non-crystalline Ga-Zn oxide of metal composition Ga:Zn = 1:2, O atom (neighbours Ga at 1.80 Å (which has 4 O), Ga at 1.84 Å (5 O), Zn at 2.01 Å (4 O)), defect-free, melt-quenched sample 4, broadened by 1 eV, energy scale aligned to the experimental peak of ZnO | r2SCAN with half a core hole (remark: such values missed their lab check; a learned potential made the glass) | photon energy at which the O K-edge absorption cross section first reaches 0.25 Mb: 532.73 eV | O K-edge absorption centroid position in the 528–548 eV window: 539.52 eV | location of the 1st of 5 maxima in the O K-edge absorption cross-section: 535.4 eV | O K-edge absorption peak energy (2nd of 5 peaks): 536.9 eV | O K-edge absorption peak energy (3rd of 5 peaks): 538.8 eV | O K-edge XANES peak energy (peak 4 of 5): 541.7 eV
amorphous Ga2O3 (a-Ga2O3), O atom (bonded to 3 Ga at 1.84 to 1.94 Å) (the 3rd highest in coupling of 3 such), sample 5, generated by quenching, no defect introduced | HSE06 on r2SCAN geometries (remark: such values missed their lab check; a learned potential made the glass) | ¹⁷O NMR quadrupolar coupling parameter C_Q: -4.93 MHz
monoclinic hafnium dioxide, S_O–In_Hf, most stable geometry for each charge state | HSE06 (remark: not checked against measurements) | change in defect formation energy at -1.5% volumetric strain under hydrostatic deformation, charge state +1, Fermi level at the VBM: 179 meV | change in defect formation energy at +1.5% volumetric strain under hydrostatic deformation, charge state +1, Fermi level at the VBM: -192 meV | formation enthalpy change of the defect in charge state +1 with -2% equibiaxial strain in the (001) plane, Fermi energy at the valence-band edge: 418 meV | formation enthalpy change of the defect in charge state +1 with +2% equibiaxial strain in the (001) plane, Fermi energy at the valence-band edge: -450 meV | formation energy change ΔE_form at the VBM for defect charge +1 (uniaxial stress ∥ [100], -1% strain): 51 meV | formation energy change ΔE_form at the VBM for defect charge +1 (uniaxial stress ∥ [100], +1% strain): -54 meV
the reaction Co(CO)* → Co* + CO* on Si-terminated CoSi2(111) | r2SCAN+rVV10//rev-vdW-DF2 (remark: the same calculation in rev-vdW-DF2 missed its lab check; the barrier may be too low, as DFT didn't follow the whole path) | E_a from the adsorbed reactant: 1.36 eV